formula & space group & method & average atomic basin volume of vanadium from Bader analysis [Å3] & average atomic basin volume of tungsten from Bader analysis [Å3] & average atomic basin volume of molybdenum from Bader analysis [Å3] \\
\hline
V$_2$W$_6$Mo & P$\bar{3}$m1, no. 164 & r2SCAN & 10.7 & 17.0 & 14.5 \\